## bare Mo(110), ordered monolayer of the thiol C6H5F9S (R-SH → RS* + ½ H2, R = 1H,1H,2H,2H-perfluorohexyl), 2.38 molecules per nm², 1 per cell
rev-vdW-DF2 results
remark: this kind of calculation missed its lab check
monolayer height, measured from the uncoated surface's highest atom to the molecules' highest atom with H omitted: 7.6 Å

## the gas-phase dissociative ionization e⁻ + tBuSH → tBu + SH⁺ + 2 e⁻, parent molecule: tert-butanethiol
ωB97M-V//ωB97X-D3(BJ) results
remark: not checked against measurements
minimum energy thermochemically required for the reaction at 0 K: 13.43 eV

## gas-phase ion-pair formation e⁻ + GeMe3Br → GeMe2Br⁺ + CH3⁻ + e⁻
PBE0-D3(BJ)//ωB97X-D3(BJ) results
remark: not checked against measurements
minimum energy thermochemically required for the reaction at 0 K: 10.22 eV

## clean (0001)-oriented α-Al2O3 surface, I atom (bonded to Si) of intact adsorbed SiH2I2, coverage = 0.73/nm2
r²SCAN on r²SCAN+rVV10 geometries results
remark: at best metastable, as a reacted form is lower
Bader atomic charge q(I) in the electronic ground state: -0.53 e
q_Bader(I) with the core hole (hole charge included): 0.13 e
adsorbate Bader electron gain in the core-hole state (overstates charge transfer): 0.17

## cyclic fragment cyclo[CH2CH2CH2CHCH] on the Si-terminated PtSi(011) slab (cell axes b < a < c)
RPBE//rev-vdW-DF2 results
remark: the same calculation in rev-vdW-DF2 missed its lab check on binding energies
Gibbs free energy change on adsorption (harmonic) at 200 °C and 10 Pa: 0.48 eV
Gibbs free energy change on adsorption (harmonic) at 300 °C and 10 Pa: 0.76 eV
Gibbs free energy change on adsorption (harmonic) at 400 °C and 10 Pa: 1.04 eV

## magnesium- and zirconium-codoped wurtzite GaN, with 4.17% and 4.17% of cation sites occupied, respectively, zero external stress, random alloy modelled by one Ga44Mg2Zr2N48 SQS
PBEsol results
remark: not checked against measurements
low-frequency dielectric constant for E ⊥ c, clamped cell: 10.39
static dielectric constant along c at fixed strain: 11.81

## iPrOH adsorbed on amorphous SiO2 with 4.1 OH per nm², adsorbed without dissociation, 0.69/nm²
r²SCAN+rVV10 results
remark: one small patch, and a learned potential made the glass; the surface is metastable, as it has a lower form
net Bader charge of the adsorbate: 0.05 e
adsorbate-induced shift of the vacuum level: -0.15 eV

## SiI3 on Ni/Si-terminated NiSi(111)
rev-vdW-DF2 results
net Bader charge of the adsorbate: -0.15 e
work-function difference between the surface with and without the adsorbate, one adsorbate per 1.16 nm²: -0.02 eV
maximum harmonic vibrational wavenumber of the adsorbate: 381 cm⁻¹

## clean W(110) surface, reaction MoO2Cl2 → MoO2Cl* + Cl* at a full inhibitor layer of butanethiol (bound by BuSH → C4H9* + S* + ½ H2; 2.7 per nm²), 1.48 nm² supercell
r²SCAN+rVV10 results
remark: not checked against measurements; the inhibitors move aside, over an unknown barrier; the top may be a constrained point on the way into the layer
energy of the transition state with respect to the separated reactants: -0.17 eV

## bare TiN(100) slab, reaction hexyne → C6H9* + H* (by C-H scission, with the H going to the surface's N; hexyne = 3-hexyne), lateral cell area 1.16 nm², under 10 Pa of gas
transition-state theory on rev-vdW-DF2//r²SCAN+rVV10 results
remark: this method missed its lab check on sticking probabilities; with estimated vibrations
log10 of the forward rate constant from the adsorbed state (s⁻¹) at 250 °C: 3.3

## an isolated pair of neutral Rb and Pd atoms, lowest electronic state found, head-on collision, by centre-of-mass energy
scalar-relativistic Hartree-Fock results
remark: not checked against measurements
minimum internuclear distance at a collision energy of 1 eV: 2.231 Å
minimum internuclear distance at a collision energy of 3 eV: 1.959 Å
minimum internuclear distance at a collision energy of 10 eV: 1.672 Å
minimum internuclear distance at a collision energy of 30 eV: 1.419 Å
minimum internuclear distance at a collision energy of 100 eV: 1.143 Å
minimum internuclear distance at a collision energy of 300 eV: 0.911 Å

## the reaction cyclo[C(C)CCHCHCHCH]* + O* → cyclo[C(C)CCCHCHCH]* + OH* on Ru(10-15)
RPBE//rev-vdW-DF2 results
activation energy relative to the separately adsorbed reactants: 1.92 eV

## low-density non-crystalline InGaZnO4 (mass density 5.24 g/cm³), In atom (neighbours O at 2.08, 2.16, 2.17 and 2.20 Å; nearest metal In at 2.93 Å; 2.22 Å from the defect) with the most spin in its sphere at an O vacancy (charge +1; the missing O was bonded to 1 In and 2 Zn; nearest metals Zn at 2.0 Å, In at 2.2 Å, Zn at 2.9 Å, Ga at 3.1 Å and Ga at 3.3 Å)
LAK on r²SCAN geometries results
remark: not checked against measurements; a learned potential made the glass; it may ionize in a larger cell; the isotropic part lacks core polarization; this form is never the stable one in HSE06
¹¹⁵In isotropic hyperfine coupling constant: 3382 MHz
A_min(¹¹⁵In) (hyperfine principal value of smallest magnitude): 3336 MHz
¹¹⁵In hyperfine interaction along the principal axis of second-strongest coupling: 3340 MHz
largest-magnitude principal value of the ¹¹⁵In hyperfine tensor: 3471 MHz

## amorphous HfO2 with 6.7 OH/nm², reaction O-H* + Hf(MeCp)2Me2 → O-Hf(MeCp)2Me* + CH4 (Hf(MeCp)2Me2 = dimethylbis(methylcyclopentadienyl)hafnium) at a full inhibitor layer of (dimethylamino)trimethylsilane (bound by SiMe3(NMe2) + H* → SiC3H9* + C2H7N; 2.5 per nm²), lateral cell area 1.19 nm², under 10 Pa of gas
transition-state theory on r²SCAN+rVV10 results
remark: not checked against measurements; a surface atom is drawn up, over an unknown barrier; an unconfirmed saddle; one patch of a glass that a learned potential made; with estimated vibrations
Arrhenius activation energy for reaction from the adsorbed state (250 °C): 2.36 eV
log10 of the prefactor of the reaction from the adsorbed state in s⁻¹ at 250 °C: 11.3
log10 of the forward rate constant from the adsorbed state (s⁻¹) at 250 °C: -11.4
log10 kr (reverse reaction, kr in s⁻¹) at 250 °C: -15.4
log10 of the reactive sticking coefficient at 250 °C: -23.7

## substitutional Ti_Si in the a-SiO2-based stack between Mo(110) electrodes, O excess 1.8 nm⁻², 2.5 Å from the electrode's outer plane at interface 1, at a site bonded to 4 O, 8.9×10¹³ per cm²
r2SCAN results
remark: one site in one model; includes another atom's leaving its site; includes a wider rearrangement of the stack; only its sign was checked against measurements
shift in electron barrier height (positive if the EWF increases): 0.17 eV

## regular Zr-O bonding site near the all-amorphous interface of ZrO2 on SiO2, 2.1 Å into the amorphous ZrO2 from interface 1, total charge 0, reaction: Zr-O + H2O → Zr-OH + H-O
HSE06 + transition-state theory with a kT/h prefactor results
remark: one path at one site in one model; the bonds that change differ from those named; an end point may not be fully relaxed; may include a change elsewhere in the stack; more than one step, with one saddle converged; not checked against measurements
log10 of the ZPE-corrected forward rate constant in s⁻¹ at 125 °C: -11.4
log10 of the ZPE-corrected forward rate constant in s⁻¹ at 400 °C: -1.2

## MgNi6Ge6 (P6/mmm, No. 191)
r2SCAN results
unit cell dimension a: 5.041 Å
c: 7.792 Å

## titanium monocarbide (Fm-3m, No. 225), Ru diffusion by exchange with a vacancy, occupying the C lattice site, associated with a missing C atom
r2SCAN results
remark: not checked against measurements; activation energies built on it missed their lab check
3D migration barrier: 2.64 eV
peak energy of the highest impurity–vacancy exchange step, measured from the most strongly bound impurity–vacancy pair: 2.64 eV

## F⁻ formation from gaseous TiH2F by electron-induced ion-pair dissociation, leaving a rearranged TiH2⁺ fragment
PBE0-D3(BJ)//ωB97X-D3(BJ) results
remark: not checked against measurements
minimum energy thermochemically required for the reaction at 0 K: 9.80 eV

## diamond cubic silicon (Fd-3m, No. 227), complex formed by a substitutional Zn atom and a Cu interstitial defect (Zn_Si–Cu_i), charge +1, spin 1, about C3v symmetry, nucleus: Cu with 1 Zn at 2.34 Å and 6 Si at 2.55 to 2.58 Å, part of the defect, 2.58 Å from the atom with the most spin
DD-PBE0 on HSE06 geometries results
remark: the ground state is unsure; probably depends on the cell's size
∫(ρ↑ − ρ↓) dV over the atom's Voronoi cell: 0.089 electrons

## gas-phase dissociative ionization e⁻ + Mo(NtBu)2(NH2)2 → Mo(NtBu)2(NH2) + NH2⁺ + 2 e⁻
r²SCAN-D4//ωB97X-D3(BJ) results
remark: not checked against measurements
minimum energy thermochemically required for the reaction at 0 K: 14.62 eV

## reaction Rh(cod)(Cp)* + O* → Rh(cyclo[CCHCHCHCH])(cod)* + OH* on Rh(111) precovered with 5.1 O per nm², 1.57 nm² cell, cod: 1,5-cyclooctadiene
harmonic transition-state theory on optB88-vdW//rev-vdW-DF2 results
remark: the same calculation in rev-vdW-DF2 missed its lab check on clean surfaces' barriers; the barrier may be too high, as the path starts above the reactants' lowest state; a lower path, on which other bonds change too, may exist; may be too fast, as any rise to the separated fragments isn't counted
log10 of the forward rate constant in s⁻¹ at 200 °C, per site at unit coverages: 1.3
log10 of the forward rate constant in s⁻¹ at 300 °C, per site at unit coverages: 3.3
log10 of the forward rate constant in s⁻¹ at 400 °C, per site at unit coverages: 4.7

## dissociation of adsorbed SiBrI into SiI* and Br* on Si-terminated NbSi2(10-12)
harmonic transition-state theory on rev-vdW-DF2 results
remark: this method missed its lab check on barriers
log10 of the rate constant of the forward reaction in s⁻¹ at 200 °C: 10.8
log10 of the rate constant of the forward reaction in s⁻¹ at 300 °C: 11.0
log10 of the rate constant of the forward reaction in s⁻¹ at 400 °C: 11.2

## wurtzite aluminum nitride, substitutional Ta impurity at the Al site (Ta_Al), N_defect = 1e20 cm^-3, charge state +2, free-carrier scattering omitted
r²SCAN + T-matrix and Boltzmann transport results
remark: this method missed its lab check on dopants that give free carriers; the defect's scattering is probably a little low
mean phonon scattering rate at 2 THz due solely to defect-induced IFC changes: 0.35 ns⁻¹
mean phonon scattering rate at 3 THz due solely to defect-induced IFC changes: 1.9 ns⁻¹
mean phonon scattering rate at 4 THz due solely to defect-induced IFC changes: 6.2 ns⁻¹
mean phonon scattering rate at 6 THz due solely to defect-induced IFC changes: 39 ns⁻¹
mean phonon scattering rate at 8 THz due solely to defect-induced IFC changes: 54 ns⁻¹
mean phonon scattering rate at 12 THz due solely to defect-induced IFC changes: 54 ns⁻¹